First-principles data

RPBE run on Si adatom on the Si-terminated (112) surface of C11b WSi2, top atoms rearranged into the most stable geometry found in the bulk-terminated surface cell (remark: the same calculation in r2SCAN missed its lab check on pure metals' adatoms; this form of the face wouldn't be stable in equilibrium) finished: diffusion barrier E_m along [11-1] = 0.76 eV, energy barrier to migration at right angles to [11-1] = 0.50 eV
DFT (PBEsol) run on Ta in Im-3m, V_Ta-mediated Ge_Ta diffusion, path: the lowest for long-range travel finished: diffusion energy barrier = 0.82 eV
optB86b-vdW on r2SCAN geometries run on Al3Sc in Pm-3m, vacancy-assisted beryllium migration, substituting for Al, as a complex with a vacant Al site (remark: not checked against measurements; activation energies built on it missed their lab check) finished: migration barrier in all three dimensions = 1.00 eV, energy of the highest solute–vacancy exchange transition state above the lowest-energy solute–vacancy pair = 0.97 eV
DFT (r2SCAN) run on Mo2N in I41/amd, diffusion of interstitial palladium (remark: not checked against measurements; the host's order may not be its lowest; the perfect host can distort, which makes this less sure; the ideal crystal is unstable in this method; a lower, disordered structure isn't counted) finished: migration energy in the (001) plane = 2.02 eV, migration barrier in all three dimensions = 2.21 eV, highest saddle-point energy along the Pd diffusion path relative to bulk Pd = 6.15 eV
RPBE run on diffusion of the pair of substitutional P and a vacancy on Al sites along the coincidence interface of Al3Sc(111) with O-terminated α-quartz SiO2(0001), matched at 3:4 surface cells, rotated by 30°, SiO2 strained by 1.7% and 1.7% (remark: the same calculation in r2SCAN missed its lab check; an idealized interface; a lower structure may exist) finished: diffusion barrier along [10-1] = 2.73 eV, diffusion barrier along [-12-1] = 2.73 eV, excess migration barrier over bulk for the easiest direction = 1.65 eV, migration barrier in the easiest direction minus the bulk's, plus the segregation energy = -1.31 eV
DFT (PBEsol) run on diffusion of the Ti vacancy along the Σ3 (111)[1-10] symmetric tilt grain boundary in rock-salt TiN (remark: not checked against measurements) finished: diffusion barrier along [1-10] = 3.39 eV, diffusion barrier along [11-2] = 3.39 eV, excess migration barrier over bulk for the easiest direction = -0.62 eV, migration barrier in the easiest direction minus the bulk's, plus the segregation energy = -0.55 eV
PBEsol on r2SCAN geometries run on RhSi in Pnma, vacancy-assisted ruthenium migration, at a Rh lattice site with a paired Rh vacancy, cell axes ordered b < a < c (remark: not checked against measurements; activation energies built on it missed their lab check) finished: diffusion barrier along [010] = 2.90 eV, upper bound on the migration barrier within the (001) plane = 3.07 eV, upper bound on the 3D migration barrier = 3.87 eV, energy of the highest solute–vacancy exchange transition state above the lowest-energy solute–vacancy pair = 2.90 eV
optB86b-vdW on r2SCAN geometries run on ZrC in Fm-3m, Zn migration by the interstitial mechanism (remark: not checked against measurements) finished: migration barrier in all three dimensions = 1.48 eV, highest saddle-point energy along the Zn diffusion path relative to bulk Zn = 7.23 eV